Computed values

crystal, space group, functional, result
B1 Ru1 V1, P-62m, r2SCAN, interband part of Im ε(ω) at a photon energy of 3 eV 31; interband part of Im ε(ω) at a photon energy of 5 eV 11
Sc4 Se2 Te1, Cmcm, r2SCAN, interband part of Im ε(ω) at a photon energy of 0.5 eV 73; interband part of Im ε(ω) at a photon energy of 0.75 eV 41; interband part of Im ε(ω) at a photon energy of 1 eV 27; interband part of Im ε(ω) at a photon energy of 1.25 eV 20; interband part of Im ε(ω) at a photon energy of 1.5 eV 18; interband part of Im ε(ω) at a photon energy of 2 eV 13